{"formula": "Zr6FeIn2", "sg": "P-62m, hexagonal", "xc": "OFR2", "remark": "doubtful: it includes the strain energy of another functional's geometry", "formation energy [eV per atom]": -0.26}
{"formula": "Cd3BeS2Te2", "sg": "R3m", "xc": "optB86b-vdW", "remark": "doubtful: it includes the strain energy of another functional's geometry", "formation energy [eV per atom]": -0.53}
{"formula": "Sr2CaPbS4", "sg": "P2/m, monoclinic", "xc": "DFT-LDA", "formation energy [eV per atom]": -2.02}
{"formula": "Ni7Ag", "sg": "Fm-3m", "xc": "optB88-vdW", "formation energy [eV per atom]": 0.14}
{"formula": "Ag2BC2", "sg": "I4/mmm, tetragonal", "xc": "optB88-vdW", "formation energy [eV per atom]": 1.13}
{"formula": "Ta2Nb2W4B3C", "sg": "Cm", "xc": "r2SCAN+D3(BJ)-ATM", "formation energy [eV per atom]": -0.33}
{"formula": "NaAg2InCl6", "sg": "R3", "xc": "N12", "remark": "doubtful: it includes the strain energy of another functional's geometry", "formation energy [eV per atom]": -0.94}
{"formula": "La3Te2S", "sg": "P-3m1, trigonal", "xc": "HSE06 hybrid DFT", "formation energy [eV per atom]": -1.98}
{"formula": "Ti2WAl5", "sg": "Pmm2, orthorhombic", "xc": "r2SCAN meta-GGA", "formation energy [eV per atom]": -0.30}
{"formula": "In2Al2P3N", "sg": "Pmm2, orthorhombic", "xc": "r2SCAN meta-GGA", "formation energy [eV per atom]": -0.46}
{"formula": "cobalt distannide", "sg": "I4/mcm, tetragonal", "xc": "optB88-vdW", "remark": "doubtful: it includes the strain energy of another functional's geometry", "formation energy [eV per atom]": -0.02}
{"formula": "Ag3O", "sg": "P-31m, trigonal", "xc": "DFT (PBEsol)", "formation energy [eV per atom]": -0.05}
{"formula": "CuHg2GaSe4", "sg": "I-42m, tetragonal", "xc": "PET-OMat-S (machine-learned potential)", "formation energy [eV per atom]": -0.32}
{"formula": "ScSe", "sg": "P63mc", "xc": "rSCAN", "formation energy [eV per atom]": -1.41}
{"formula": "LaGaOTe2", "sg": "Pca21", "xc": "SevenNet-l3i5 (machine-learned potential)", "formation energy [eV per atom]": -1.59}
{"formula": "PbGe7", "sg": "Pmm2, orthorhombic", "xc": "PET-OMat-S (machine-learned potential)", "formation energy [eV per atom]": 0.09}
{"formula": "CdPt2Si2", "sg": "C2/m, monoclinic", "xc": "r2SCAN+rVV10", "formation energy [eV per atom]": -0.52}
{"formula": "Li2MgZrSe4", "sg": "P2/m, monoclinic", "xc": "PET-OMAD-S+D3(BJ) (machine-learned potential)", "formation energy [eV per atom]": -1.33}
{"formula": "V2WO8", "sg": "Cm", "xc": "DFT (PBEsol)", "formation energy [eV per atom]": -2.27}
{"formula": "MgHg6Se6Te", "sg": "R3m, rhombohedral", "xc": "r2SCAN+rVV10", "remark": "doubtful: it includes the strain energy of another functional's geometry", "formation energy [eV per atom]": -0.34}
{"formula": "HfTi2Pt4P4", "sg": "I-42m", "xc": "DFT-LDA", "remark": "doubtful: it includes the strain energy of another functional's geometry", "formation energy [eV per atom]": -0.78}
{"formula": "Sr2OsGa", "sg": "R3m, rhombohedral", "xc": "vdW-DF-cx", "formation energy [eV per atom]": -0.03}
{"formula": "TaW2S4", "sg": "C2/m, monoclinic", "xc": "r2SCAN+D3(BJ)", "formation energy [eV per atom]": -0.76}
{"formula": "MgHfSe3", "sg": "R-3, rhombohedral", "xc": "MS-PBEl", "formation energy [eV per atom]": -1.25}